TlCuZrSe₃ (Cmcm), neutral zirconium interstitial (Zrᵢ), relative to the pure elements, supercell of 36 atoms by LDA (remark: doubtful: it includes the strain energy of another functional's geometry) → formation energy 0.4 eV
PdAg₂ (Pnma), neutral silver-site vacancy (V_Ag) (site 1 of 2), 36-atom cell, Pd-rich growth conditions by r2SCAN → formation energy 1.0 eV
Ca₂Au₃InAl₄ (P4̄m2), neutral nitrogen interstitial defect (Nᵢ), relative to the pure elements, supercell of 30 atoms by BEEF-vdW (remark: doubtful: it includes the strain energy of another functional's geometry) → formation energy -0.3 eV
Sr₇In₃O₂ (P2/m), neutral strontium-site vacancy (V_Sr) (site 4 of 4), relative to the pure elements, supercell of 24 atoms by HSE06 (remark: doubtful: it includes the strain energy of another functional's geometry) → formation energy 1.2 eV
Cu₂ZnAlTe₄ (I4̄2m), neutral aluminum-on-copper antisite defect (Al_Cu), relative to the pure elements, supercell of 32 atoms by MACE-MPA-0 (machine-learned potential) → formation energy -1.1 eV
ZrVMn₄ (F4̄3m), neutral vanadium-site vacancy (v_V), relative to the pure elements, supercell of 24 atoms by r2SCAN (remark: doubtful) → formation energy 3.9 eV
Co3Cu2 (Cm), neutral Co vacancy (site 6 of 6), 30-atom cell, Cu-rich by r2SCAN → formation energy 1.5 eV
Pt9Pd2Au (P4/mmm), neutral Pd-on-Pt antisite (site 2 of 4), 24-atom cell, from the pure elements by PBEsol → formation energy 0.0 eV
ZrWO₄ (I4₁/amd), neutral neon interstitial defect (Neᵢ), relative to the pure elements, supercell of 24 atoms by r²SCAN+SOC (remark: doubtful: it includes the strain energy of another functional's geometry) → formation energy 3.5 eV
InGaSb₂ (R3m), neutral indium-on-gallium antisite defect (In_Ga) (site 1 of 2), relative to the pure elements, supercell of 32 atoms by PBEsol → formation energy 0.1 eV
SiGeO₄ (Cmmm), neutral oxygen-site vacancy (V_O) (next to 1 Ge and 2 Si), relative to the pure elements, supercell of 24 atoms by PBEsol → formation energy 4.8 eV
SrLaPSe (R3m), neutral strontium-on-lanthanum antisite defect (Sr_La), relative to the pure elements, supercell of 28 atoms by HSE06 (remark: doubtful: it includes the strain energy of another functional's geometry) → formation energy 2.4 eV
YB₂C₂ (P4/mbm), neutral boron-site vacancy (V_B), relative to the pure elements, supercell of 40 atoms by PBEsol → formation energy 3.1 eV
Ga₄N₂PSb (Pmm2), neutral gallium-on-phosphorus antisite defect (Ga_P), relative to the pure elements, supercell of 32 atoms by r2SCAN → formation energy 1.4 eV
Ba₂InGa₃ (Fmmm), neutral indium-site vacancy (V_In), relative to the pure elements, supercell of 24 atoms by LDA (remark: doubtful: it includes the strain energy of another functional's geometry) → formation energy 1.7 eV
K₂P₃ (Fmmm), neutral phosphorus interstitial (Pᵢ), 30-atom cell, P-rich growth conditions by SCAN+rVV10 (remark: doubtful: it includes the strain energy of another functional's geometry) → formation energy 1.1 eV
CsPdTe (C2/m), neutral palladium-site vacancy (V_Pd), relative to the pure elements, supercell of 36 atoms by PBEsol → formation energy 0.6 eV
LaInO3 (P21/m), neutral O vacancy (site 3 of 3), 30-atom cell, from the pure elements by r2SCAN → formation energy 4.1 eV
Y₂Pd₄Ga₃Ge (P4̄m2), neutral palladium-on-gallium antisite defect (Pd_Ga) (4-fold site), relative to the pure elements, supercell of 30 atoms by HSE06 (remark: doubtful: it includes the strain energy of another functional's geometry) → formation energy 0.3 eV
MnFeBr₄ (R3̄m), neutral iron-site vacancy (V_Fe), relative to the pure elements, supercell of 24 atoms by r2SCAN (remark: doubtful: it includes the strain energy of another functional's geometry) → formation energy 0.7 eV
Nb₅GaSn₂ (C2/c), neutral niobium-site vacancy (V_Nb) (15-fold site), relative to the pure elements, supercell of 32 atoms by HSE06 (remark: doubtful: it includes the strain energy of another functional's geometry) → formation energy 2.5 eV
Ru2RhAl3 (P-3m1), neutral Ru vacancy, 36-atom cell, from the pure elements by TM (remark: doubtful: it includes the strain energy of another functional's geometry) → formation energy 1.8 eV
Ti₆Sn₂O (P3̄m1), neutral oxygen interstitial (Oᵢ), relative to the pure elements, supercell of 27 atoms by MACE-MPA-0 (machine-learned potential) → formation energy -3.2 eV
SnSi11 (C222), neutral Li interstitial, 48-atom cell, Si-rich by PBEsol (remark: doubtful) → formation energy -0.1 eV
Nb₃ReSe₈, neutral selenium-site vacancy (V_Se) (site 3 of 4) in a sheet, relative to the pure elements, supercell of 36 atoms by r2SCAN (remark: doubtful: it includes the strain energy of another functional's geometry) → formation energy 2.7 eV
Rb₃BiF₆ (R3), neutral rubidium-site vacancy (V_Rb) (site 3 of 3), relative to the pure elements, supercell of 30 atoms by HSE06 → formation energy 4.7 eV
Pd₂Te₃Se (P2₁), neutral palladium-site vacancy (V_Pd) (next to 2 Se and 4 Te), relative to the pure elements, supercell of 24 atoms by vdW-DF-C09 (remark: doubtful: it includes the strain energy of another functional's geometry) → formation energy 1.1 eV
In₃GaAl₂P₆ (Pm), neutral gallium-on-indium antisite defect (Ga_In) (site 2 of 3), relative to the pure elements, supercell of 24 atoms by HSE06 (remark: doubtful: it includes the strain energy of another functional's geometry) → formation energy -0.3 eV
Hf₂ZrTiO₈ (C2/m), neutral oxygen-site vacancy (V_O) (next to 1 Hf, 1 Ti and 1 Zr), relative to the pure elements, supercell of 36 atoms by MACE-MPA-0+D3(BJ) (machine-learned potential) → formation energy 5.3 eV
In₆Ga₂As₅Sb₃ (Cm), neutral antimony-on-arsenic antisite defect (Sb_As) (site 5 of 5), relative to the pure elements, supercell of 32 atoms by PBEsol → formation energy 0.4 eV
TaCu₃ (P4/mmm), neutral copper-site vacancy (V_Cu) (8-fold site), 32-atom cell, Cu-rich growth conditions by r2SCAN → formation energy 1.0 eV
GaAl2P2Sb (Imm2), neutral Al vacancy (next to 4 P), 30-atom cell, from the pure elements by PBEsol → formation energy 4.0 eV